First-principles data

Q: What does PBEsol give for a (110)-oriented surface of ReEuBa₂O₆ (Fm3̄m) (11.9 Å slab) (remark: not the ground state)?
A: The average nearest-neighbor distance is 2.119 Å, the geometric slab thickness excluding atomic radii is 11.06 Å and the shortest interatomic distance is 1.800 Å.

Task: estimate the PBEsol result for the (110) surface of K2HgTe2 (C2/m) (14.6 Å film).
Answer: average nearest-neighbor distance 2.942 Å, geometric slab thickness excluding atomic radii 12.71 Å and shortest interatomic distance 2.611 Å